First-principles data

Within DD-RSH-CAM, a Na-for-Pb substitution (Na$_{\mathrm{Pb}}$) in tetragonal PTO (remark: this method missed its lab check) is found to have a most positive stable charge of 0.00 e and a lowest stable defect charge state of -1 e.

Within DD-RSH-CAM, an interstitial Ti atom (Ti$_{\mathrm{i}}$) in polar orthorhombic zirconium dioxide (remark: a lower state may be missing; a further charge may be stable; this method missed its lab check) is found to have a most positive stable charge of 4 e and a lowest stable defect charge state of 0.00 e.

Fe on Al's site in YAl3N4 in Cm (an ordered alloy, on the 2a site with 4 N neighbours at a mean 1.96 Å) was studied in DFT-HSE06 (remark: a charge may not be stable; this method missed its lab check), where its most positive stable charge equals 2 e.

A P-for-W substitution (P$_{\mathrm{W}}$) in WO$_{3}$ (tungsten(VI) oxide) in P2$_{1}$/c was studied in r2SCAN with HSE06 band edges (remark: a further charge may be stable; this method missed its lab check), where its most positive stable charge equals 3 e and its lowest stable defect charge state equals -1 e.

A Li-for-Si substitution (Li$_{\mathrm{Si}}$) in beta-silicon carbide was studied in r2SCAN with HSE06 band edges (remark: a further charge may be stable), where its most positive stable charge equals 0.00 e and its lowest stable defect charge state equals -2 e.

Te on Ge's site in diamond-cubic Ge in Fd-3m was studied in r2SCAN with HSE06 band edges (remark: this method missed its lab check), where its most positive stable charge equals 2 e and its lowest stable defect charge state equals 0.00 e.

An interstitial P atom (P$_{\mathrm{i}}$) in ordered Hf$_{0.5}$Zr$_{0.5}$O$_{2}$ in P2$_{1}$ (an ordered alloy) was studied in DD-RSH-CAM (remark: a lower state may be missing; this method missed its lab check), where its most positive stable charge equals 5 e.

Within r2SCAN with HSE06 band edges, an As-for-Li substitution (As$_{\mathrm{Li}}$) in ferroelectric lithium niobate (remark: a further charge may be stable) is found to have a most positive stable charge of 4 e and a lowest stable defect charge state of 2 e.

An interstitial F atom (F$_{\mathrm{i}}$) in As$_{2}$Se$_{3}$ (arsenic selenide) in C2/m was studied in DD-RSH-CAM (remark: a lower state may be missing; this method missed its lab check), where its most positive stable charge equals 1 e and its lowest stable defect charge state equals -1 e.

A C-for-O substitution (C$_{\mathrm{O}}$) in hexagonal lanthana (on the 1a site with 6 La + 6 O neighbours at a mean 2.94 Å) was studied in DFT-HSE06 (remark: a further charge may be stable), where its most positive stable charge equals 6 e and its lowest stable defect charge state equals -2 e.

Within r2SCAN with HSE06 band edges, an interstitial N atom (N$_{\mathrm{i}}$) in alpha-aluminum oxide in R$\bar{3}$c (remark: a lower state may be missing; a further charge may be stable) is found to have a most positive stable charge of 3 e.

Within DD-RSH-CAM, Re on Sc's site in ScAl7N8 in Cm (an ordered alloy) (remark: the carriers may be the host's own; a charge may not be stable) is found to have a most positive stable charge of 4 e.

A La-for-Mg substitution (La$_{\mathrm{Mg}}$) in tetragonal magnesium fluoride was studied in r2SCAN with HSE06 band edges (remark: a further charge may be stable; this method missed its lab check), where its most positive stable charge equals 1 e and its lowest stable defect charge state equals 0.00 e.

Within r2SCAN+rVV10 with HSE06 band edges, interstitial Cl in GeAsSe in Pnna (remark: a lower state may be missing; a further charge may be stable) is found to have a most positive stable charge of 1 e and a lowest stable defect charge state of -1 e.

Within r2SCAN with HSE06 band edges, an interstitial Ni atom (Ni$_{\mathrm{i}}$) in Si$_{2}$ON$_{2}$ (disilicon dinitride oxide) in Cmc2$_{1}$ (remark: a lower state may be missing) is found to have a most positive stable charge of 2 e and a lowest stable defect charge state of -2 e.

Within DD-RSH-CAM, a H-for-Sb substitution (H$_{\mathrm{Sb}}$) in zinc-blende gallium antimonide in F$\bar{4}$3m (remark: a charge may not be stable; a further charge may be stable) is found to have a most positive stable charge of 2 e.